Hf2TiSiO8 [I-4m2, No. 119] by LDA (remark: doubtful: it includes the strain energy of another functional's geometry) => formation energy per atom -3.59 eV/atom
ordered Mg0.5Zn0.5O [P3m1, No. 156] by MACE-MPA-0+D3(BJ) (machine-learned potential) => volume 12.0 A^3/atom
CuPt-ordered InAs0.5Sb0.5(11-20) surface, thickness t = 9.1 Å by PBE => electron affinity χ 4.06 eV
LiPdGa2(110) surface [Fm-3m, No. 225], thickness t = 8.8 Å by rev-vdW-DF2 (remark: doubtful: it includes the strain energy of another functional's geometry) => E_surf 0.86 J/m2
MoSeTe [P-3m1, No. 164], 2D form, 4 monolayers by PBE0@PBE => computed smallest direct gap 2.511 eV
Sr4Ti2TaNbO12 [I4/mmm, No. 139] by PBEsol (remark: doubtful: the cell and its end members may not have kept one structure) => alloy formation enthalpy from the P4/mmm parent compounds Sr2TiNbO6 and Sr2TiTaO6 -0.777 meV atom⁻¹
NbW3S7Se [Pm, No. 6], neutral vacancy on the S sublattice (site 1 of 7), 24-atom cell, chemical potentials of the pure elements by optB88-vdW (remark: doubtful: it includes the strain energy of another functional's geometry) => formation enthalpy 3.17 eV
scandium tantalate (ScTaO4) [Pc, No. 7] by PBEsol => cell parameter a 5.011 Å, cell parameter along the b axis 5.073 Å, lattice parameter c 5.141 Å
GeSi2C2Sn(010) surface [Cm, No. 8], thickness t = 7.0 Å by PBEsol => electron affinity χ 4.49 eV
ordered Sn0.5Ge0.5Se2 [P2/m, No. 10], 2D form, 3 monolayers by PBE+D3(BJ) (remark: doubtful) => vacuum work function 5.66 eV
Pb3SSe2(010) surface [Immm, No. 71], thickness t = 9.1 Å by r2SCAN => IP 4.62 eV
Al6As5P(10-10) surface [P31m, No. 157], thickness t = 6.0 Å by HSE06 => computed smallest direct gap 2.024 eV
In8P3As2Sb3 [Pm, No. 6], In-site Pb (next to 2 As, 1 P and 1 Sb), doped with 6.25% lead by PBEsol => computed energy gap between occupied and unoccupied states 0.000 eV
IrCoSi2(001) surface [P21, No. 4], thickness t = 9.2 Å by LDA (remark: doubtful: it includes the strain energy of another functional's geometry) => E_surf 2.12 J/m2
arsenic trisulfide (As2S3) [P21/c, No. 14], 2D form, 1-layer by HSE06@PBE => IP 6.35 eV
TaMoGe2Si2(100) surface [C2/m, No. 12], thickness t = 8.1 Å by PBEsol => E_surf 1.90 J/m2